First-principles data

formula; case; theory; remark; result
single O atom inserted into amorphous Ti35Al15N50; average over simulation cells; r²SCAN; "not checked against measurements; the glass itself settled at a saddle, which makes this unsure; leaves out a cell with no converged saddle; a learned potential made the glass"; zero-point correction to the activation energy of permeation (from triplet O2 gas) 0.02 eV
an extra H atom in amorphous Ni50Zr50; mean over cells; r²SCAN; "this method missed its lab check on diffusion barriers; a learned potential made the glass"; zero-point correction to the activation energy of permeation (from H2 gas) 0.03 eV